{"formula": "orthorhombic sodium ferrate", "sg": "Cmcm, orthorhombic", "case": "ε_biax = -0.8% in the (001) plane", "xc": "PET-OMat-S (machine-learned potential)", "total energy per atom referenced to zero strain [meV/atom]": 0.413, "mean in-plane normal stress in the tension-positive convention [GPa]": -0.576}
{"formula": "cubic LiCs₂SbI₆", "sg": "Fm-3m, cubic", "case": "ε_biax = -0.75% in the (001) plane", "xc": "r2SCAN", "total energy per atom referenced to zero strain [meV/atom]": 0.421, "mean in-plane normal stress in the tension-positive convention [GPa]": -0.213}
{"formula": "GeSi3", "sg": "Cm", "case": "-2% biaxial strain in the (001) plane", "xc": "Tersoff (force field)", "total energy per atom referenced to zero strain [meV/atom]": 11.03, "mean in-plane normal stress in the tension-positive convention [GPa]": -4.377}
{"formula": "IrWO5", "sg": "Amm2", "case": "-1.6% biaxial strain in the (001) plane", "xc": "MACE-MPA-0 (machine-learned potential)", "total energy per atom referenced to zero strain [meV/atom]": 10.50, "mean in-plane normal stress in the tension-positive convention [GPa]": -7.939}
{"formula": "BaSrHfSnO6", "sg": "Pmmm", "case": "-1.6% uniaxial strain along [010]", "xc": "r²SCAN+SOC", "total energy per atom referenced to zero strain [meV/atom]": 2.904, "uniaxial stress (tension positive) [GPa]": -4.170}
{"formula": "andalusite (Al₂SiO₅)", "case": "ε_biax = -1.5% in the (001) plane", "xc": "rigid-ion Morse (force field)", "total energy per atom referenced to zero strain [meV/atom]": 3.794, "mean in-plane normal stress in the tension-positive convention [GPa]": -3.908}
{"formula": "ZrMoN2", "sg": "C2/m", "case": "+1.6% biaxial strain in the (001) plane", "xc": "PET-MAD-S 1.6 (machine-learned potential)", "total energy per atom referenced to zero strain [meV/atom]": 6.626, "mean in-plane normal stress in the tension-positive convention [GPa]": 5.717}
{"formula": "orthorhombic SiGe", "sg": "Ama2, orthorhombic", "case": "-1% axial strain in the [010] direction", "xc": "Tersoff (force field)", "total energy per atom referenced to zero strain [meV/atom]": 0.697, "uniaxial stress (tension positive) [GPa]": -1.048}